## the gas-phase dissociation PF5⁻ → PF4⁻ + F
ωB97M-V//ωB97X-D3(BJ) results
remark: not checked against measurements
dissociation energy at 0 K: 3.37 eV

## gas-phase dissociation HfI(NMe2)2⁻ → Hf(NMe2)2⁻ + I
ωB97M-V//ωB97X-D3(BJ) results
remark: not checked against measurements; includes a large, rough spin-orbit shift
dissociation energy at 0 K: 4.21 eV

## the gas-phase dissociation CoOCl2⁻ → CoOCl + Cl⁻
ωB97M-V//ωB97X-D3(BJ) results
remark: not checked against measurements; the double hybrid and the other functionals disagree
dissociation energy at 0 K: 2.73 eV

## the gas-phase dissociation IrCl3Br⁻ → IrCl2Br + Cl⁻
ωB97M-V//ωB97X-D3(BJ) results
remark: not checked against measurements
dissociation energy at 0 K: 3.26 eV

## breakup of the free negative ion RuF3(NH2)⁻ into RuF2(NH2) and F⁻ fragments
ωB97M-V//ωB97X-D3(BJ) results
remark: not checked against measurements; a ground state's spin is unsure
dissociation energy at 0 K: 3.60 eV

## gas-phase dissociation TiH(NHMe)3⁻ → TiH(NHMe)2 + NHMe⁻
ωB97M-V//ωB97X-D3(BJ) results
remark: not checked against measurements
dissociation energy at 0 K: 3.58 eV

## gas-phase elimination of atomic oxygen from FCO⁺ yielding CF⁺
ωB97M-V//ωB97X-D3(BJ) results
remark: not checked against measurements
dissociation energy at 0 K: 6.64 eV

## gas-phase dissociation InF3(SMe2)⁺ (in loosely held pieces) → InF3⁺ + Me2S
ωB97M-V//ωB97X-D3(BJ) results
remark: not checked against measurements
dissociation energy at 0 K: 4.85 eV

## gas-phase dissociation Ru(acac)(CO)2⁺ → Ru(CO)2⁺ + acac, acac: acetylacetonato
ωB97M-V//ωB97X-D3(BJ) results
remark: not checked against measurements
dissociation energy at 0 K: 4.12 eV

## gas-phase dissociation SnF4(C2H4)⁻ → SnF3(C2H4)⁻ (as loosely held pieces) + F
ωB97M-V//ωB97X-D3(BJ) results
remark: not checked against measurements
dissociation energy at 0 K: 2.66 eV

## gas-phase dissociation Ir(Me-amd)(C2H4)⁻ → Ir(C2H4) + Me-amd⁻, Me-amd: N,N'-dimethylacetamidinato
ωB97M-V//ωB97X-D3(BJ) results
remark: not checked against measurements
dissociation energy at 0 K: 2.88 eV

## the gas-phase dissociation CrO(OH)⁻ → CrO⁻ + OH
ωB97M-V//ωB97X-D3(BJ) results
remark: not checked against measurements; a ground state's spin is unsure
dissociation energy at 0 K: 4.55 eV

## gas-phase dissociation SnMe(NH2)⁻ → Sn(NH2)⁻ + CH3
ωB97M-V//ωB97X-D3(BJ) results
remark: not checked against measurements
dissociation energy at 0 K: 2.27 eV

## the gas-phase dissociation MnOBr⁻ → MnO⁻ + Br
ωB97M-V//ωB97X-D3(BJ) results
remark: not checked against measurements
dissociation energy at 0 K: 4.40 eV

## the gas-phase dissociation FeF2(CO)4⁺ → FeF(CO)4 + F⁺
ωB97M-V//ωB97X-D3(BJ) results
remark: not checked against measurements; the double hybrid and the other functionals disagree; a ground state's spin is unsure
dissociation energy at 0 K: 12.59 eV

## gas-phase dissociation TiCl4(NCMe)⁺ → TiCl4 + MeCN⁺, NCMe: acetonitrile
ωB97M-V//ωB97X-D3(BJ) results
remark: not checked against measurements
dissociation energy at 0 K: 2.72 eV